Calculated properties

InSbSe4 (space group P-1); MACE-MPA-0 (machine-learned potential) (remark: doubtful: it includes the strain energy of another functional's geometry); formation energy from the elements -0.25 eV/atom
TaMoSi2C4 (space group P3m1), at 2 GPa; DFT-r2SCAN; a-axis length 3.139 Å; lattice parameter c 11.01 Å; volumetric mass density 6.738 g/cm³; nearest-neighbor distance averaged over all atoms 1.946 Å; shortest Mo–neighbor distance in the first coordination shell 2.015 Å; longest Mo–neighbour distance in the first coordination sphere 2.122 Å
Hg<sub>3</sub>ZnS<sub>2</sub>Te<sub>2</sub> (space group P3m1); DFT-r2SCAN (remark: doubtful); formation energy from the elements -0.28 eV/atom
Ag<sub>2</sub>CdSnTe<sub>4</sub> (space group I-42m), ε_[001] = -2%, uniaxial; DFT-PBEsol; cell volume per atom 32.7 A^3/atom